{"compound": "Ru2CaBSi2", "space_group": "No. 123", "method": "DFT (PBEsol)", "V/N [Å^3/atom]": 15}
{"compound": "Nb2Ta3V2C7", "space_group": "No. 160", "method": "TM", "near-Fermi-level density of states (DOS, window half-width ≈ 0.4 eV) [states/eV per atom]": 0.394}
{"compound": "lutetium fluoride (LuF3)", "space_group": "No. 221", "system": "neutral H in an interstitial position, 32-atom supercell, Lu-rich conditions", "method": "hybrid DFT (HSE06)", "defect formation enthalpy ΔHf [eV]": 2.3}
{"compound": "ZnHg3Se2Te2", "space_group": "No. 160", "system": "(11-20) facet, d_slab = 8.8 Å", "method": "hybrid DFT (HSE06)", "E_vac − E_VBM [eV]": 5.6}